Compound & Space group & Case & Functional & Remark & Result \\
\hline
SrSb2O6 & P-31m & on the lattice of SrBi2O6 & HSE06@PBE & - & theoretical lowest direct bandgap 3.797 eV \\
Zr5NiSb9 & P4/n & - & PBE & - & lattice parameter along the a axis 8.913 angstrom; c-axis lattice parameter 8.792 angstrom \\
Fe3Co & Pm-3m & same cell size and shape as Fe3Pt & LAK & doubtful & average band velocity magnitude at E_F 3.350 10⁵ m/s \\
Ti3SiSe8 & C2/m & -2.4% biaxial strain in the (100) plane & r2SCAN+rVV10 & - & N(E) within ~0.4 eV of E_F 0.264 states/eV per atom \\
ScSbSe2Te & P2/m & - & PBE+D3(BJ) & doubtful: the gap is so narrow that the bands may be inverted & harmonic mean of the directional hole effective masses 0.255 mₑ \\
cubic barium chloride & - & ε_[001] = +1.5%, uniaxial & PBE+D3(BJ) & - & harmonic mean of the directional hole effective masses 1.162 mₑ; ΔE vs. the undeformed cell 0.947 meV atom⁻¹; uniaxial stress (+ tensile, − compressive) 0.624 GPa \\
La2Mn3AuSi4 & P-4m2 & - & PET-OMat-S (machine-learned potential) & - & E_f -0.6 eV per atom \\
Mg3Pb3S5Se & P3m1 & - & PET-OMAD-S (machine-learned potential) & without LO-TO splitting & ω_max(Γ) 320 1/cm \\
CoNiAl2 & Cmmm & (001) plane strained biaxially by +1% & PBE & - & N(E) within ~0.2 eV of E_F 0.624 states/eV per atom; ΔE vs. the undeformed cell 1.399 meV atom⁻¹; mean biaxial stress (tension positive) 2.128 GPa \\
Ag2CuSn & Pm & - & PET-MAD-S 1.6 (machine-learned potential) & - & bulk modulus K 90 GPa \\
Nb3WO8 & Cmmm & - & optB88-vdW & doubtful: it includes the strain energy of another functional's geometry & E_f -2.7 eV per atom \\
As2GaAl2N5 & R3m & - & LDA & - & E_f -0.5 eV per atom \\